Ca + Nb system (two neutral atoms in free space), lowest electronic state found, positive if the Nb end is positive by scalar-relativistic r2SCAN -> dipole moment at R = 0.25 Å 2.60 D, dipole moment at R = 0.3 Å 1.13 D, dipole moment at R = 0.35 Å 1.92 D, dipole moment at R = 0.4 Å -2.05 D, dipole moment at R = 0.45 Å -2.76 D, dipole moment at R = 0.5 Å 1.22 D